Computed values

layer of atomic F on the Mo/Si-terminated tetragonal MoSi2(110) surface, F areal density 5.6 atoms nm⁻² by RPBE on rescaled rev-vdW-DF2 geometries (remark: the same calculation in rev-vdW-DF2 missed its lab check on pure metals) → mean adsorption energy per F atom, F taken from gaseous HF minus ½ H2, negative if exothermic -0.78 eV